Simulation summary

formula  space group  theory  film k at 248 nm  film n at 248 nm
CdV2O6  C2/m  r2SCAN+U with the gap of HSE06, with independent particles  0.79  2.83